DFT results

Within HSE06, an O atom (bonded to 1 Si at 1.65 Å and 2 Al at 1.79 to 1.80 Å; 1.6 Å into the amorphous Al2O3 from the interface) in a stack of amorphous Al₂O₃ film on amorphous SiO₂ (remark: one small model of the interface) is found to have a ground-state IAO charge of O of -0.89 e.